formula & symmetry & case & method & remark & result \\
\hline
Pt(111)/wz-Al0.67Sc0.33N(0001)/Pt(111) heterostructure under short-circuit conditions & - & 8 cation planes thick, ordered alloy with zigzag chains of the rarer cation, fcc Pt strained to fit the film, single domain, with 1/3 O added for each outermost cation at its top interface, polarized away from the top interface & r²SCAN+rVV10 & not checked against measurements; an interface reacted & top-contact Schottky barrier for electrons minus that of the stoichiometric contact -0.36 eV \\
Al3Hf & I4/mmm & free-standing 0.23 nm thick (112) film, D022 structure, 1 atomic layer, 300 K, current along [11-1] & PBEsol on rescaled r²SCAN geometries & not checked against measurements; the relaxation wasn't fully converged; functionals differ widely on its moments & conductance per unit width in the ballistic limit 3.33 G₀/nm; specific ballistic conductance Gb/A 1.10 ×10¹⁵ S/m²; area-normalized ballistic conductance relative to bulk 2.27; ratio of electrical conductivity to that of the bulk for a common constant relaxation time 1.84 \\
O-modified H:Si0.5Ge0.5(100)-(2×1) (13.1 O adsorbed per nm², initially one H per dimer atom) & - & surface unit cell of 1.23 nm² & r²SCAN+rVV10 & a rebuilt layer, which a real surface needn't reach; one random arrangement of the alloy & mean net atomic charge (Bader) before modification, surface Si that gains 2 added O neighbors 0.34 e; mean QTAIM (Bader) atomic charge of surface Si in the modified surface, 2 added O attached 2.03 e; mean back-bond length before the modification step for surface silicon that takes up 2 added O (only bonds to germanium and silicon that remain intact) 2.388 angstrom; average intact back-bond distance to Ge and Si on the modified surface, for surface Si coordinated by 2 added O 2.392 angstrom \\
Rh(100) slab with a SiF adsorbate layer & - & 1.16 nm² surface supercell & r²SCAN+rVV10//rev-vdW-DF2 & - & mean formation energy per adsorbate at 13.8 per nm², referenced to HF(g), SiH4(g) and H2(g) -3.39 eV \\
bare Cu(111) surface & - & N atom (in C8H24N4Ta; bonded to 2 C and Ta; one of 4 alike) of the adsorbed product of the step Ta(NMe2)5 → Ta(NMe2)4* + NMe2*, 1.14 nm⁻² coverage & r²SCAN ΔSCF on r²SCAN+rVV10 geometries & not checked against measurements; the product may have lower forms & initial-state part of the N 1s shift (relative to N bonded to 2 C and Ta in gaseous Ta(NMe2)5, a mean over 5 such atoms, after adding the adsorbate-free surface's work function) 2.84 eV \\
hydroxylated bixbyite Y2O3(111) surface with 3.1 bridging OH groups per nm² & - & C atom (in C6H18N3Ti; bonded to 3 H and N; one of 6 alike) of the adsorbed product of the step O-H* + Ti(NMe2)4 → O-Ti(NMe2)3* + HNMe2, 0.52 nm⁻² coverage & PBEsol ΔSCF on r²SCAN+rVV10 geometries & not checked against measurements; the product may have lower forms & C 1s BE shift, ref. C bonded to 3 H and N in gaseous Ti(NMe2)4, averaged over 8 such atoms -1.06 eV \\
aqueous cleavage of the Si-Si bond of SiH(OSiH3)(SiH3)-SiH3 (a cluster model of silicon's native oxide) by HF2⁻ with NH4⁺ & - & explicit solvation by 3 extra waters, 1 molar etchant in preassociated form, associative channel & LC-ωPBE-D3(BJ)/SMD//B3LYP-D4 & this method missed its lab check & Gibbs free energy of the reactant complex relative to the separated reactants at 25 °C 34.9 kJ mol⁻¹; Gibbs free energy of the first transition state (Si-F bond formation and 2 H transfers) relative to the separated reactants at 25 °C 45.8 kJ mol⁻¹; ΔG(INT1, adduct) at 25 °C relative to separated reactants 39.7 kJ mol⁻¹; free energy of the second transition state (Si–Si bond breaking) with respect to the isolated reactants at 25 °C 96.5 kJ mol⁻¹; relative free energy of the bond-cleaved second intermediate bearing a new group on its center (25 °C, sum of isolated reactants set to zero) 88.8 kJ mol⁻¹; Gibbs free energy at 25 °C of the 3rd activated complex (Si-F bond making plus 3 hydrogen transfers) minus that of the isolated reactants 92.4 kJ mol⁻¹ \\
NiAl/Ga0.67Sc0.33N/NiAl stack in short circuit ((0001)-oriented wurtzite film, Ni-terminated (001) electrodes) & - & t = 8 cation layers, ordered zigzag chains of minority cations, NiAl (CsCl type) strained to film, monodomain, abrupt interfaces & r²SCAN+rVV10 & not checked against measurements & lower principal value of the electrode's lattice-mismatch strain when fitted to the film (positive if stretched) 0.2 %; maximum in-plane principal strain applied to the electrode to match the film (positive for tension) 4.1 % \\
tetragonal P42/nmc phase of ZrO2 in which aluminum replaces 6.25% of the cations, filling consecutive cation planes normal to the polar phase's b axis one at a time, and 1.56% of the oxygen atoms are removed for charge balance & - & supercell of Zr30Al2O63, σij = 0 for all components & r²SCAN & the same calculation in r2SCAN+rVV10 missed its lab check & energy referenced to the polar Pca21 structure -14.9 meV per formula unit \\
dimerized diamond(100)-(2×1) surface with a full monolayer of H, one per dimer atom & - & etch step (*C)2(*CH)CH + H(g) → (*C)2CH2 + *CH• (H• breaking the C-C dimer bond), surface unit cell of 1.01 nm² & HSE06-D3(BJ)//r²SCAN+rVV10 & this method missed its lab check on barriers; semilocal DFT tends to lower or remove radicals' barriers & activation barrier relative to the adsorbed state 1.61 eV; saddle-point energy relative to the separated reactants 1.61 eV; energy barrier for the back reaction 2.26 eV; maximum energy climb along the reaction path, from any state to a later one 1.61 eV \\
sapphire (aluminum oxide) & - & V_O–Hf_Al, charge -1, spin 1, about C1 symmetry, nucleus: O with 4 Al at 1.86 to 1.98 Å, 3.23 Å from the atom with the most spin & DD-PBE0 on HSE06 geometries & the ground state is unsure & isotropic hyperfine interaction with the oxygen-17 nucleus -33.0 MHz; axial component of the ¹⁷O hyperfine tensor, (A∥ − A_iso)/2 -2.76 MHz; oxygen-17 quadrupole coupling constant (QCC) 2.46 MHz; atomic spin population (Voronoi partitioning) 0.062 electrons \\
ClF3 adsorbed on Si(110), with one H on each top Si atom & - & coverage 0.80 per nm², intact & rev-vdW-DF2//r²SCAN+rVV10 & not checked against measurements; at best metastable, as a reacted form is lower in r2SCAN+rVV10 & adsorbate binding energy Eb (more negative = stronger binding) -0.41 eV \\